Computed values

RPBE on rescaled r2SCAN geometries run on niobium disilicide (NbSi₂) (P6₂22, no. 180), freestanding 1.08-nm-diameter nanowire oriented along the [21̄1̄0] direction, 30-atom Nb₁₀Si₂₀ repeat unit, axial transport at 300 K (remark: not checked against measurements; partly reconstructed from the ideal cut; functionals differ widely on its moments; its moments gain little, and may vanish with more k-points; very sensitive to the Fermi level) finished: ballistic conductance = 1.78 G₀, area-specific ballistic conductance G_bal/A = 0.149 ×10¹⁵ S/m², per-area ballistic conductance ratio (G/A)/(G/A)_bulk = 0.420, σ/σ_bulk in the constant relaxation time approximation with τ = τ_bulk = 0.160
RPBE on rescaled r2SCAN geometries run on Ru2Al3 (I4/mmm), free-standing 1.34 nm diameter [100] nanowire, 32 atoms per repeat, as Al19Ru13, 300 K, current along the wire (remark: not checked against measurements; its moments gain little, and may vanish with more k-points; another spin state competes) finished: ballistic conductance = 11.5 G₀, area-specific ballistic conductance G_bal/A = 0.618 ×10¹⁵ S/m², per-area ballistic conductance ratio (G/A)/(G/A)_bulk = 1.29, σ/σ_bulk in the constant relaxation time approximation with τ = τ_bulk = 0.996, percentage of ballistic conductance carried by majority-spin electrons = 51 %
r2SCAN meta-GGA run on Al3Ir (P63/mmc), free-standing 0.46 nm diameter [10-10] nanowire, 8 atoms per repeat, as Al6Ir2, 300 K, current along the wire (remark: not checked against measurements; partly reconstructed from the ideal cut; magnetic here, unlike the bulk, perhaps spuriously; very sensitive to the Fermi level) finished: ballistic conductance = 1.11 G₀, area-specific ballistic conductance G_bal/A = 0.523 ×10¹⁵ S/m², per-area ballistic conductance ratio (G/A)/(G/A)_bulk = 2.23, σ/σ_bulk in the constant relaxation time approximation with τ = τ_bulk = 3.20, percentage of ballistic conductance carried by majority-spin electrons = 54 %
r2SCAN meta-GGA run on zirconium trialuminide (Al₃Zr) (I4/mmm, no. 139), freestanding 0.94-nm-diameter nanowire oriented along the [100] direction, D0₂₃ structure, repeat unit Al₁₂Zr₄ (16 atoms), 300 K, transport along the nanowire axis (remark: not checked against measurements; magnetic here, unlike the bulk, perhaps spuriously; its moments gain little, and may vanish with more k-points) finished: ballistic conductance = 4.26 G₀, area-specific ballistic conductance G_bal/A = 0.479 ×10¹⁵ S/m², per-area ballistic conductance ratio (G/A)/(G/A)_bulk = 1.10, σ/σ_bulk in the constant relaxation time approximation with τ = τ_bulk = 0.561, percentage of ballistic conductance carried by majority-spin electrons = 64 %
RPBE on rescaled r2SCAN geometries run on Pd₂Al₃ (P3̄m1, no. 164), freestanding 0.49-nm-diameter nanowire oriented along the [21̄1̄0] direction, 5-atom Al₃Pd₂ repeat unit, axial transport at 300 K (remark: not checked against measurements; partly reconstructed from the ideal cut) finished: ballistic conductance at -0.2 eV relative to the Fermi level = 2.95 G₀, ballistic conductance at -0.1 eV relative to the Fermi level = 3.00 G₀, ballistic conductance at +0.1 eV relative to the Fermi level = 2.99 G₀, ballistic conductance at +0.2 eV relative to the Fermi level = 2.79 G₀
r2SCAN meta-GGA run on hafnium nitride (HfN) (Fm3̄m, no. 225), freestanding 0.8-nm-diameter nanowire oriented along the [110] direction, 14-atom Hf₇N₇ repeat unit, axial transport at 300 K (remark: not checked against measurements; magnetic here, unlike the bulk, perhaps spuriously; another spin state competes; gapped, so only thermal carriers conduct and the value is very unsure) finished: ballistic conductance = 0.566 G₀, area-specific ballistic conductance G_bal/A = 0.0873 ×10¹⁵ S/m², per-area ballistic conductance ratio (G/A)/(G/A)_bulk = 0.0756, σ/σ_bulk in the constant relaxation time approximation with τ = τ_bulk = 0.0124, percentage of ballistic conductance carried by majority-spin electrons = 47 %
r2SCAN meta-GGA run on titanium monosilicide (TiSi) (Pnma, no. 62), freestanding 1.36-nm-diameter nanowire oriented along the [010] direction, 36-atom Ti₁₈Si₁₈ repeat unit, axial transport at 300 K (remark: not checked against measurements; magnetic here, unlike the bulk, perhaps spuriously; functionals differ widely on its moments; another spin state competes) finished: ballistic conductance = 3.44 G₀, area-specific ballistic conductance G_bal/A = 0.182 ×10¹⁵ S/m², per-area ballistic conductance ratio (G/A)/(G/A)_bulk = 0.725, σ/σ_bulk in the constant relaxation time approximation with τ = τ_bulk = 0.280, percentage of ballistic conductance carried by majority-spin electrons = 44 %
r2SCAN meta-GGA run on vanadium disilicide (VSi₂) (P6₂22, no. 180), freestanding 0.61-nm-diameter nanowire oriented along the [0001] direction, 15-atom V₅Si₁₀ repeat unit, axial transport at 300 K (remark: not checked against measurements; partly reconstructed from the ideal cut; magnetic here, unlike the bulk, perhaps spuriously; functionals differ widely on its moments; its moments gain little, and may vanish with more k-points) finished: ballistic conductance = 1.25 G₀, area-specific ballistic conductance G_bal/A = 0.325 ×10¹⁵ S/m², per-area ballistic conductance ratio (G/A)/(G/A)_bulk = 0.808, σ/σ_bulk in the constant relaxation time approximation with τ = τ_bulk = 0.641, percentage of ballistic conductance carried by majority-spin electrons = 52 %
r2SCAN meta-GGA run on OsAl (Pm3̄m, no. 221), freestanding 1.21-nm-diameter nanowire oriented along the [110] direction, 36-atom Al₁₈Os₁₈ repeat unit, axial transport at 300 K (remark: not checked against measurements; magnetic here, unlike the bulk, perhaps spuriously; functionals differ widely on its moments) finished: ballistic conductance = 4.64 G₀, area-specific ballistic conductance G_bal/A = 0.314 ×10¹⁵ S/m², per-area ballistic conductance ratio (G/A)/(G/A)_bulk = 0.231, σ/σ_bulk in the constant relaxation time approximation with τ = τ_bulk = 0.0886, percentage of ballistic conductance carried by majority-spin electrons = 39 %
RPBE on rescaled r2SCAN geometries run on PtAl (P2₁3, no. 198), freestanding 2.1-nm-diameter nanowire oriented along the [100] direction, 116-atom Al₅₈Pt₅₈ repeat unit, axial transport at 300 K (remark: not checked against measurements; the k-mesh may miscount a channel) finished: ballistic conductance at -0.2 eV relative to the Fermi level = 8.91 G₀, ballistic conductance at -0.1 eV relative to the Fermi level = 8.48 G₀, ballistic conductance at +0.1 eV relative to the Fermi level = 5.72 G₀, ballistic conductance at +0.2 eV relative to the Fermi level = 6.14 G₀
r2SCAN meta-GGA run on W2N (I41/amd), free-standing 0.57 nm diameter [100] nanowire, 9 atoms per repeat, as W6N3, 300 K, current along the wire (remark: not checked against measurements; partly reconstructed from the ideal cut; magnetic here, unlike the bulk, perhaps spuriously) finished: ballistic conductance at -0.2 eV relative to the Fermi level = 1.18 G₀, ballistic conductance at -0.1 eV relative to the Fermi level = 0.632 G₀, ballistic conductance at +0.1 eV relative to the Fermi level = 0.565 G₀, ballistic conductance at +0.2 eV relative to the Fermi level = 1.34 G₀
GGA-PBEsol run on Ni (Fm-3m), free-standing 0.47 nm diameter [111] nanowire, 10 atoms per repeat, 300 K, current along the wire (remark: not checked against measurements; a lower magnetic state may have been missed) finished: ballistic conductance at -0.2 eV relative to the Fermi level = 2.53 G₀, ballistic conductance at -0.1 eV relative to the Fermi level = 2.44 G₀, ballistic conductance at +0.1 eV relative to the Fermi level = 3.71 G₀, ballistic conductance at +0.2 eV relative to the Fermi level = 4.04 G₀
PBEsol on rescaled r2SCAN geometries run on niobium (Nb) (Im3̄m, no. 229), freestanding 1.54-nm-diameter nanowire oriented along the [110] direction, 48 atoms per unit cell, T = 300 K, transport along the wire axis (remark: not checked against measurements; functionals differ widely on its moments; its moments gain little, and may vanish with more k-points) finished: ballistic conductance at -0.2 eV relative to the Fermi level = 14.5 G₀, ballistic conductance at -0.1 eV relative to the Fermi level = 14.2 G₀, ballistic conductance at +0.1 eV relative to the Fermi level = 14.6 G₀, ballistic conductance at +0.2 eV relative to the Fermi level = 13.8 G₀
PBEsol + non-self-consistent spin-orbit coupling on rescaled r2SCAN geometries run on diplatinum silicide (Pt₂Si) (I4/mmm, no. 139), freestanding 0.46-nm-diameter nanowire oriented along the [110] direction, 6-atom Pt₄Si₂ repeat unit, axial transport at 300 K (remark: not checked against measurements; partly reconstructed from the ideal cut) finished: ballistic conductance = 1.94 G₀, area-specific ballistic conductance G_bal/A = 0.912 ×10¹⁵ S/m², per-area ballistic conductance ratio (G/A)/(G/A)_bulk = 1.77, σ/σ_bulk in the constant relaxation time approximation with τ = τ_bulk = 1.83
PBEsol on rescaled r2SCAN geometries run on triniobium aluminide (Nb₃Al) (Pm3̄n, no. 223), freestanding 0.83-nm-diameter nanowire oriented along the [100] direction, 16-atom Al₄Nb₁₂ repeat unit, axial transport at 300 K (remark: not checked against measurements; very sensitive to the Fermi level) finished: ballistic conductance = 2.76 G₀, area-specific ballistic conductance G_bal/A = 0.401 ×10¹⁵ S/m², per-area ballistic conductance ratio (G/A)/(G/A)_bulk = 0.414, σ/σ_bulk in the constant relaxation time approximation with τ = τ_bulk = 0.292, percentage of ballistic conductance carried by majority-spin electrons = 47 %
r2SCAN meta-GGA run on palladium monosilicide (PdSi) (Pnma, no. 62), freestanding 0.64-nm-diameter nanowire oriented along the [100] direction, 12-atom Pd₆Si₆ repeat unit, axial transport at 300 K (remark: not checked against measurements) finished: ballistic conductance at -0.2 eV relative to the Fermi level = 1.90 G₀, ballistic conductance at -0.1 eV relative to the Fermi level = 2.13 G₀, ballistic conductance at +0.1 eV relative to the Fermi level = 1.03 G₀, ballistic conductance at +0.2 eV relative to the Fermi level = 1.00 G₀